Simulation summary

[PBE0@PBE] sinoite (Si2N2O): computed E_g^dir = 7.150 eV
[PBEsol] PbHg2ZnTe4 [Pmm2], +1% biaxial strain in the (001) plane, other dimensions held: computed E_g^dir = 0.627 eV
[PBE] Bi2Sb2SeTe5, sheet: computed E_g^dir = 1.059 eV
[HSE06] Cu2GaAlO4 [No. 164]: computed E_g^dir = 3.924 eV